Task: estimate the r2SCAN result for orthorhombic vanadium oxydifluoride in Imm2.
Answer: net magnetic moment μ 0.2 μB per atom

Task: estimate the PBEsol+SOC result for Cs2NiBr5 in I4mm.
Answer: net magnetic moment μ 0.1 μB per atom

Task: estimate the HSE06 result for the (0001) surface of Cs2CeCl6 in P-3m1 (12.0 Å film).
Answer: E_surf 0.0 J/m^2

Q: What does PBEsol give for triclinic Y9Cu2Pd22Au3 in P1 (close pair)?
A: The near-Fermi-level density of states (DOS, window half-width ≈ 0.4 eV) is 0.442 states/eV per atom and the pair interaction energy E_int (negative values indicate attraction) is 0.097 eV.

Q: What does PBEsol+U give for the tetragonal scheelite bismuth vanadate (101) surface (9.3 Å film)?
A: The IP is 6.1 eV.

Q: What does HISS give for SrMg4Ga2 in Cmmm?
A: The calculated band gap Eg is 0.0 eV.

Q: What does LC-ωPBE give for a neutral oxygen-site vacancy (site 5 of 5) in monoclinic vanadium pentoxide in Cc (28-atom cell)?
A: The calculated E_LUMO − E_HOMO is 7.342 eV, the net spin magnetic moment per cell is 2 Bohr magnetons and the largest on-site spin moment is 0.800 Bohr magnetons.

Task: estimate the HSE06 result for the (100) surface of Au6Cu3Ga2 in P-1 (13.7 Å film) (remark: doubtful: the cells may differ in a second way, such as a distortion that only some of them made, so their differences needn't come from the stated change).
Answer: vacuum work function 4.6 eV

Q: What does HSE12 give for the (10-10) surface of Y3RhIn2Al3 in P-62m (18.5 Å film) (remark: doubtful: it includes the strain energy of another functional's geometry)?
A: The E_surf is 1.3 J/m^2.

Q: What does LDA give for silicon replacing nitrogen (site 3 of 7) in rhombohedral Sc3In2Ga2N7 in R3m (14.3% Si) (remark: doubtful)?
A: The net spin magnetic moment per cell is 0.000 Bohr magnetons and the largest on-site spin moment is 0.000 Bohr magnetons.

Task: estimate the PBEsol+D3(BJ) result for the orthorhombic Al2BAs3 (100) surface in Imm2 (11.2 Å film).
Answer: electron affinity 4.4 eV

Task: estimate the PBEsol result for the (010) surface of Fe2Pt2PdNi in Cm (3.8 Å film).
Answer: calculated band gap Eg 0.0 eV

Q: What does PET-OMAD-S (machine-learned potential) give for the tetragonal Sc2PtSn (110) surface in P4/mmm (6.9 Å film)?
A: The E_surf is 1.0 J/m^2.

Task: estimate the HSE06 result for orthorhombic Ba2Mg4AgAuSi2 in Amm2 (remark: doubtful: it includes the strain energy of another functional's geometry).
Answer: energy relative to the composition-weighted average of BaMg2AuSi and BaMg2AgSi in their I4mm forms -0.238 meV per atom

Task: estimate the optB88-vdW result for germanium replacing aluminum in cubic antiperovskite La3AlN (1 in 8).
Answer: near-Fermi-level density of states (DOS, window half-width ≈ 0.4 eV) 0.585 states/eV per atom

Q: What does BEEF-vdW give for monoclinic AlGaS2I2 in Pc?
A: The E_f is -0.9 eV/atom.

Task: estimate the HISS result for Ga7AlN6P2 in P3m1.
Answer: near-Fermi-level density of states (DOS, window half-width ≈ 0.4 eV) 0.020 states/eV per atom

Task: estimate the PBEsol result for a neutral B interstitial in Fe2Co3Pd3 in P-4m2 (32-atom cell, from the pure elements).
Answer: defect formation enthalpy ΔHf 0.1 eV

Task: estimate the AM05 result for VAu6Cu in Pmmm.
Answer: near-Fermi-level density of states (DOS, window half-width ≈ 0.4 eV) 0.702 states/eV per atom and largest on-site spin moment 2.510 Bohr magnetons

Q: What does MACE-MPA-0 (machine-learned potential) give for Zr5NbB3C2 in C2/m?
A: The volume per atom is 15 Å3/atom.

Task: estimate the r2SCAN result for Pb substituting for Ga in LaIr2Ga2 in I4/mmm (1 in 10).
Answer: substitutional energy 1.7 eV

Task: estimate the PET-OMAD-S (machine-learned potential) result for orthorhombic ordered CdSe0.25S0.75 in Amm2.
Answer: GH 15.61 GPa, modulus of elasticity (Hill average) 42.97 GPa, Hill-averaged Poisson ratio 0.376, speed of sound (longitudinal, polycrystalline) 3.934 km s⁻¹, polycrystalline transverse sound velocity 1.754 km s⁻¹ and θD from elastic constants 200.0 K

Q: What does OFR2 give for the (100) surface of PtGaS in P21 (11.0 Å film)?
A: The electron affinity is 4.9 eV.

Task: estimate the r2SCAN result for a (110)-oriented film of TiFe2Rh (about 8 Å thick) (remark: doubtful).
Answer: near-Fermi-level density of states (DOS, window half-width ≈ 0.2 eV) 0.684 states/eV per atom, near-EF spin polarization -25.34 % and largest on-site spin moment 3.120 Bohr magnetons